First-principles data

| Formula | Symmetry | Functional | Density of states within about 0.2 eV of the Fermi energy [states/eV per atom] |
|---|---|---|---|
| Pd2Au2Sn intermetallic | P3m1, No. 156 | LAK | 0.359 |